{"compound": "Ir", "space_group": "Im-3m", "method": "MEAM (force field)", "energy relative to the fcc structure [meV/atom]": 330.9}
{"compound": "body-centered cubic Ni", "method": "PET-OMat-S (machine-learned potential)", "energy relative to the fcc structure [meV/atom]": 90.22}
{"compound": "cubic Cu", "space_group": "Im-3m, #229", "method": "GFN1-xTB (tight binding)", "energy relative to the fcc structure [meV/atom]": 24.21}
{"compound": "4H-Ag", "space_group": "P63/mmc", "system": "started as P63/mmc", "method": "PET-OMAD-S (machine-learned potential)", "energy relative to the fcc structure [meV/atom]": 3.52}
{"compound": "Mn", "space_group": "Im-3m", "method": "MACE-MPA-0 (machine-learned potential)", "energy relative to the fcc structure [meV/atom]": -1.69}
{"compound": "cubic Ti", "space_group": "Im-3m, #229", "method": "DFT (LDA)", "remark": "doubtful: it includes the strain energy of another functional's geometry", "energy relative to the fcc structure [meV/atom]": 40.91}
{"compound": "hcp Nb", "space_group": "P63/mmc", "method": "PET-OMat-S (machine-learned potential)", "energy relative to the fcc structure [meV/atom]": -28.23}
{"compound": "Al", "space_group": "Cmcm", "method": "PET-OMAD-S (machine-learned potential)", "energy relative to the fcc structure [meV/atom]": 78.33}